Calculated properties

DD-PBE0 on HSE06 geometries gives the Mn(Ga)-V(N) complex in wurtzite GaN (space group No. 186) (charge +2, spin 3/2, about Cs symmetry, nucleus: Ga with 4 N at 1.94 to 1.98 Å, 3.27 Å from the atom with the most spin) (remark: may be spin-contaminated) a ⁶⁹Ga nuclear quadrupole coupling eQV_zz/h of 7.53 MHz and a spin-up minus spin-down electron count in the atom's Voronoi cell of 0.006 electrons.